r²SCAN predicts that In17NbSe27 [P1] has a formation energy of -0.67 eV/atom.